DFT results

Calculations on Mn(Ga)-Ca(Ga) in alpha-GaN (charge -1, spin 2, about Cs symmetry, nucleus: Ga with 4 N at 1.90 to 1.96 Å, 3.29 Å from the atom with the most spin, mean of 2 alike) with DD-PBE0 on HSE06 geometries yield a nuclear quadrupole coupling constant (NQCC) of gallium-69 of -11.1 MHz and a site spin magnetisation (Voronoi-cell integration) of 0.007 electrons. With DD-PBE0 on HSE06 geometries, we obtain for the point defect Sr(Ga) in monoclinic Ga2O3 (charge +1, spin 1, on the Ga site with 6 O at a mean 2.00 Å, about Cs symmetry, nucleus: Ga with 4 O at 1.81 to 1.89 Å, 1.89 Å from the atom with the most spin, mean of 2 alike) (remark: a lower, rearranged state exists) a nuclear quadrupole coupling constant (NQCC) of gallium-69 of 23.9 MHz and a site spin magnetisation (Voronoi-cell integration) of -0.004 electrons.